Simulation summary

Formula  Space group  Method  Result
Ag3RhSc4  P4/mmm, no. 123  r2SCAN  states at the Fermi level 0.72 per eV per atom
FeMgCl5  C2/c, no. 15  r²SCAN+U+rVV10  distance to the next valence band of its spin 0.00 eV
Zn2Ir4Ba3  C2/m, no. 12  r2SCAN  bulk modulus 79 GPa
ZrI2Cl  Amm2, no. 38  r²SCAN+rVV10  distance to the next valence band 2.55 eV